Simulation summary

Formula; Space group; System; Method; Remark; Result; expt.
CsAgSe; Cmcm; -; DFT-r2SCAN; without LO-TO splitting; maximum zone-center phonon frequency (no LO-TO splitting) 262 cm^-1; -
ilmenite cadmium metastannate; R-3; under uniaxial strain of -1.2% in the [1-100] direction; evGW@r2SCAN; -; theoretical Eg 3.1 eV; unstrained CdSnO3 (ilmenite, R-3): band gap 3.07 eV
TiTa2Mo5; I4/mmm; under uniaxial strain of +1.6% in the [110] direction; DFT-r2SCAN; -; average lateral strain -0.584 %; -
C8H6N2O2Te4; P-1; -; r2SCAN+D3(BJ); -; "mass density 3.487 g/cm³; average nearest-neighbor distance 1.365 Å; a-axis length 4.205 Å; unit cell dimension b 6.848 Å; c 11.60 Å; d_avg (Te site to first-shell neighbours) 2.060 Å"; -
LiMgLa2Ru2Si4; C222; under biaxial strain of +1.5% in the (001) plane; DFT-r2SCAN; -; volume per atom 19 Å³/atom; -
rhombohedral Ba2BiTaO6; -; -; DFT-PBEsol; -; volume per atom 16 Å³/atom; -
Y2ScGaN4; Pmmm; -; DFT-HSE06; -; theoretical Eg 1.5 eV; -
In8P2As4BiSb; I-42m; -; GFN1-xTB (tight binding); -; volume per atom 30 Å³/atom; -
AlIn3S4; C2/m; Cm ordering, 0% unlike pairs; DFT-PBEsol; -; theoretical Eg 1.2 eV; -
ZrMg2Ga; I4/mmm; -; DFT-PBEsol; -; heat of formation -0.1 eV per atom; -
Mn2Fe3Pt3; R3m; at 3 GPa; DFT-r2SCAN; -; "density of states within about 0.4 eV of the Fermi energy 0.601 states/eV per atom; largest local magnetic moment (spin contribution) 3.746 μ_B"; -
SnTe3; P21/m; lattice parameters set to FeTe3 values; rev-vdW-DF2; -; density of states within about 0.2 eV of the Fermi energy 0.490 states/eV per atom; -
Hf2Zn3Si; Fmmm; -; PET-OMAD-S (machine-learned potential); -; volume per atom 16 Å³/atom; -
Sc4Si5Ge3; Cm; -; PET-OMat-S (machine-learned potential); -; bulk modulus K 87 GPa; -
Au3AgIn3Bi2; C2221; on the lattice of Au3AgIn3Sb2; DFT-HSE06; -; density of states within about 0.4 eV of the Fermi energy 0.300 states/eV per atom; -
ZrNbMn4; F-43m; parallel spins; DFT-PBEsol; -; "a-axis length 6.835 Å; mass density 8.400 g/cm³; average nearest-neighbor distance 2.553 Å"; -
Mg2SiS4; P-3m1; -; DFT-r2SCAN; -; volume per atom 20 Å³/atom; -
ScAgGa; P-6m2; -; DFT-PBEsol; -; "density of states within about 0.2 eV of the Fermi energy 0.714 states/eV per atom; average electron speed at the Fermi level 4.432 10⁵ m/s"; -
CsSrSb; P63/mmc; -; PBEsol+D3; -; volume per atom 36 Å³/atom; -
Sr3WO6; Fm-3m; -; DFT-r2SCAN; -; heat of formation -2.9 eV per atom; -
Co7Ag; Fm-3m; lattice parameters set to Rh7Ag values; DFT-r2SCAN; -; total magnetic moment per atom 1.8 Bohr magnetons per atom; -
TiPtTe4; P2/m; -; r2SCAN+D3(BJ); -; "a-axis length 6.050 Å; unit cell dimension b 3.944 Å; c 6.750 Å; mass density 7.768 g/cm³; average nearest-neighbor distance 2.719 Å; cell angle beta (conventional cell) 90.46 °"; -
AuNi5; C2/m; at 16 GPa; DFT-PBEsol; -; "a-axis length 8.164 Å; unit cell dimension b 2.544 Å; c 6.877 Å; mass density 12.49 g/cm³; average nearest-neighbor distance 2.391 Å; mean Ni-site bond distance (CN = 12) 2.477 Å"; -
CrO; P42/mmc; -1.6% biaxial strain in the (001) plane; TASK; -; "directionally averaged hole effective mass (harmonic mean) 2.768 mₑ; largest local magnetic moment (spin contribution) 3.542 μ_B"; -
GaBSbAs; Pmm2; -; WC; -; theoretical Eg 0.0 eV; -
FrRb2Ag3Sb2; R-3m; -; BEEF-vdW; -; heat of formation -0.4 eV per atom; -
YbH4P2; I41/amd; -; DFT-HSE06; 4f levels left out; "theoretical Eg (direct) 2.936 eV; directionally averaged hole effective mass (harmonic mean) 0.657 mₑ"; -
akimotoite (magnesium metasilicate); R-3; under biaxial strain of -3% in the (11-20) plane; rigid-ion Morse (force field); -; "energy difference ΔE with respect to the unstrained lattice 18.41 meV per atom; ⟨σ∥⟩ (tension positive) -11.38 GPa"; -
WMo4Ge3; I4/mcm; -; PET-MAD-S 1.6 (machine-learned potential); -; heat of formation -0.1 eV per atom; -
LiNbIrAl; P-42m; under biaxial strain of +0.8% in the (100) plane; DFT (LDA); -; density of states within about 0.4 eV of the Fermi energy 0.267 states/eV per atom; -
Na2AuBi; Cmcm; -; PET-OMat-S (machine-learned potential); -; bulk modulus K 24 GPa; -
Hf4S5Te3; P3m1; -; rev-vdW-DF2; -; heat of formation -1.4 eV per atom; -